First-principles data

DFT-PBEsol gives PtAu (space group P6₃/mmc) an e-ph resistivity at 300 K (I ∥ ab) of 5.564 μΩ cm, a phonon-limited resistivity along the c axis at 300 K of 5.845 μΩ cm, a dimensionless electron–phonon coupling λ_el-ph of 0.227 and an average distance an electron travels between collisions at 300 K of 16.78 nm. As measured, Au0.5Pt0.5 (alloy) has a resistivity of 43.5 μΩ cm (quenched single-phase solid solution, approximate maximum near 50% Au).

PET-OMat-S (machine-learned potential) predicts that NbVAu₈ (space group Cmmm) has a cell volume per atom of 17.5 Å^3/atom.

DFT-r2SCAN gives Tl₂InH₃F₆ (space group C2/m) a reciprocal of the direction-averaged inverse hole effective mass of 2.711 m₀ and a highest Γ-point phonon frequency of the simulation cell of 1249 1/cm.

sX-LDA gives rock-salt NbC (space group Fm3̄m) ([110], [001] shear strain component = +5.4%) a DOS within ~0.2 eV of E_F of 0.307 states/eV per atom, an avg. Fermi velocity v_F of 9.505 10⁵ m/s, an elastic strain energy of 17.52 meV/atom and a shear stress τ of 10.25 GPa.